First-principles data

Task: estimate the r²SCAN result for Fe6Ga (R-3m).
Answer: bulk modulus K 171 GPa

Task: estimate the r²SCAN result for Sc6TcBi2 (P-62m).
Answer: bulk modulus K 73 GPa